Simulation summary

| crystal | symmetry | case | theory | magnetic moment per atom [μB/atom] |
|---|---|---|---|---|
| Y4MnCuTi2O12 | P-1 | -1.5% (001) biaxial strain | DFT-PBE | 0.20 |